{"compound": "Ti5NiGa4", "space_group": "P4/mmm, no. 123", "system": "(110) slab, 5.9 Å slab", "method": "DFT-PBEsol", "remark": "doubtful", "N(E) within ~0.2 eV of EF [states/eV per atom]": 1.113}
{"compound": "IrPt2", "system": "(10-10) slab, ~12 Å slab cut parallel to {211} of the cubic parent structure, with Ni occupying the outermost Pt sites", "method": "DFT-PBEsol", "N(E) within ~0.2 eV of EF [states/eV per atom]": 1.539, "spin polarization near the Fermi level [%]": -9.69, "highest spin moment of any atom [μ_B]": 0.709}
{"compound": "Nb3Mo2Ru", "system": "(010) slab, ~14 Å slab cut parallel to the {110} planes of the cubic parent structure", "method": "DFT (r2SCAN)", "remark": "doubtful", "N(E) within ~0.2 eV of EF [states/eV per atom]": 0.649}
{"compound": "Au3Ag6In2", "system": "(001) film, about 10 Å thick (on the ordered crystal's own axes), with Bi for the outermost Ag", "method": "HISS", "remark": "doubtful", "N(E) within ~0.2 eV of EF [states/eV per atom]": 0.217}
{"compound": "LiYbCu2P2", "space_group": "P-3m1, no. 164", "system": "(10-10) slab, 13.6 Å slab", "method": "DFT-PBEsol", "N(E) within ~0.2 eV of EF [states/eV per atom]": 1.103}
{"compound": "Sc5PSe4", "space_group": "I4/m, no. 87", "system": "(100) slab, 12.8 Å slab", "method": "HSE03", "N(E) within ~0.2 eV of EF [states/eV per atom]": 0.474}
{"compound": "SrAu2Ga", "space_group": "P6_3/mmc, no. 194", "system": "(11-20) slab, 11.3 Å slab", "method": "DFT (r2SCAN)", "remark": "doubtful", "N(E) within ~0.2 eV of EF [states/eV per atom]": 0.571}
{"compound": "MgY2Ag", "system": "(110) film, about 10 Å thick, with Cd for the outermost Ag", "method": "DFT-PBEsol", "N(E) within ~0.2 eV of EF [states/eV per atom]": 1.231}
{"compound": "Sr2NiGe", "space_group": "R3m", "system": "(11-20) surface, 4.2 Å film", "method": "hybrid DFT (HSE06)", "N(E) within ~0.2 eV of EF [states/eV per atom]": 0.835}
{"compound": "NiCu2Sn4", "space_group": "C2/m", "system": "(001) surface, 10.3 Å film", "method": "DFT (LDA)", "N(E) within ~0.2 eV of EF [states/eV per atom]": 0.394}
{"compound": "VNiGe", "space_group": "P2_1/m, no. 11", "system": "(001) slab, 20.1 Å slab", "method": "hybrid DFT (HSE06)", "N(E) within ~0.2 eV of EF [states/eV per atom]": 0.412}
{"compound": "VNi", "system": "(110) film, about 9 Å thick ({100} on the underlying cubic axes), with Co for the outermost Ni", "method": "DFT (r2SCAN)", "N(E) within ~0.2 eV of EF [states/eV per atom]": 1.211}
{"compound": "Fe3Ir8", "system": "(100) slab, ~8 Å slab cut parallel to {510} of the cubic parent structure, with Co occupying the outermost Ir sites", "method": "DFT (r2SCAN)", "N(E) within ~0.2 eV of EF [states/eV per atom]": 0.913, "spin polarization near the Fermi level [%]": 0.26, "highest spin moment of any atom [μ_B]": 3.333}
{"compound": "HfTaS3Se", "space_group": "Pm, no. 6", "system": "isolated sheet, 3 ML", "method": "optB88-vdW", "N(E) within ~0.2 eV of EF [states/eV per atom]": 0.385}
{"compound": "PtPdNi2", "system": "(11-20) slab, about 8 Å thick, with zinc in place of the outermost palladium", "method": "DFT (r2SCAN)", "N(E) within ~0.2 eV of EF [states/eV per atom]": 0.905, "spin polarization near the Fermi level [%]": -65.10, "highest spin moment of any atom [μ_B]": 0.973}
{"compound": "Ba2Al", "space_group": "C2/m, no. 12", "method": "MS-B86bl", "N(E) within ~0.2 eV of EF [states/eV per atom]": 1.245}
{"compound": "Sc4Rh2CoPd", "space_group": "R-3m, no. 166", "method": "hybrid DFT (HSE06)", "N(E) within ~0.2 eV of EF [states/eV per atom]": 0.502}
{"compound": "ZrIn2", "system": "(001) slab, thickness ≈ 14 Å", "method": "DFT (r2SCAN)", "N(E) within ~0.2 eV of EF [states/eV per atom]": 0.365}
{"compound": "WB2 (tungsten diboride)", "space_group": "R-3m, no. 166", "system": "(11-20) slab, 6.0 Å slab", "method": "r²SCAN+SOC", "N(E) within ~0.2 eV of EF [states/eV per atom]": 0.351}
{"compound": "TaRh2", "space_group": "Pnma, no. 62", "system": "(001) slab, 16.5 Å slab", "method": "DFT-PBEsol", "N(E) within ~0.2 eV of EF [states/eV per atom]": 0.550}
{"compound": "Ca4ZrPd5", "space_group": "P4/mmm, no. 123", "system": "(101) slab, 10.1 Å slab", "method": "DFT-PBEsol", "N(E) within ~0.2 eV of EF [states/eV per atom]": 0.661}
{"compound": "SrRhGa3", "space_group": "I4mm, no. 107", "method": "HSEsol", "N(E) within ~0.2 eV of EF [states/eV per atom]": 0.445}
{"compound": "Ir (iridium)", "space_group": "P6_3/mmc, no. 194", "system": "(0001) slab, 4.4 Å slab", "method": "DFT-PBEsol", "N(E) within ~0.2 eV of EF [states/eV per atom]": 1.503}
{"compound": "GeSbTe3", "space_group": "R3m, no. 160", "method": "DFT (LDA)", "N(E) within ~0.2 eV of EF [states/eV per atom]": 0.525}